{"formula": "*SiHBr → *SiH + *Br on NbSi₂(10-12) (Si-terminated)", "xc": "harmonic transition-state theory on RPBE//rev-vdW-DF2", "remark": "an earlier saddle may be higher", "log10 of the forward rate constant in s⁻¹ (200 °C)": 6.7, "log10 of the forward rate constant in s⁻¹ (300 °C)": 7.8, "log10 of the forward rate constant in s⁻¹ (400 °C)": 8.5, "log10 of the backward rate constant in s⁻¹ (300 °C, per site at unit coverages)": 3.5}
{"formula": "pyridine adsorbed on bare RuO2(110)", "case": "coverage 0.85 per nm², intact", "xc": "r2SCAN+rVV10", "remark": "the slab's magnetism is unchecked; the slab's magnetism is probably much exaggerated", "deformation energy of the surface [eV]": 0.14, "deformation energy of the adsorbate [eV]": 0.03, "interaction energy of the deformed adsorbate and surface [eV]": -2.28, "nonlocal dispersion term of the adsorption energy [eV]": -0.41}